DFT results

Calculations on BeZnCdTe₃ (Cc) with PBE (remark: doubtful: it includes the strain energy of another functional's geometry) yield an energy of mixing from BeZn2Te3 and BeCd2Te3 in the Imm2 structure of 4.055 meV/atom.